Computed values

Calculations on an O atom (bonded to 2 In and 1 Zn at 1.92 to 2.12 Å) in amorphous InGaZnO₄ (a-InGaZnO₄) (melt-quench model no. 4, without defects) with HSE06 on r2SCAN geometries (remark: such values missed their lab check; a learned potential made the glass) yield a ¹⁷O quadrupolar coupling constant C_Q of 5.16 MHz. With transition-state theory on RPBE//r2SCAN+rVV10, we obtain for the reaction O-Zr(NMe2)3* + H → O-Zr(NMe2)2* + HNMe2 (ligand's removal by a hydrogen atom; following O-H* + Zr(NMe2)4 → O-Zr(NMe2)3* + HNMe2; the grafted Zr is bonded to one O and one OH of the surface) on low-cristobalite SiO₂(101) with 4.9 single silanol groups per square nanometre (in-plane supercell area 1.63 nm²) (remark: not checked against measurements; a lower path may exist; an electron probably moves on adsorption; the surface has already gained unpaired spins) a log10 of the surface reaction rate constant in s⁻¹, starting from the adsorbed state, at 100 °C of 6.2, a log10 of the surface reaction rate constant in s⁻¹, starting from the adsorbed state, at 200 °C of 7.5, a log10 of the surface reaction rate constant in s⁻¹, starting from the adsorbed state, at 300 °C of 8.5 and a log10 of the surface reaction rate constant in s⁻¹, starting from the adsorbed state, at 400 °C of 9.1.